{"formula": "Ge4La2Ni3Pt", "sg": "P-4m2", "xc": "r²SCAN", "computed electronic band gap [eV]": 0.00}
{"formula": "CsHgNaTe2", "sg": "I-4m2", "case": "neutral Hg monovacancy, supercell of 45 atoms", "xc": "r²SCAN", "average outward relaxation of the first-neighbor shell around the defect [Å]": 0.292, "maximum host-atom displacement Δr_max [Å]": 0.321}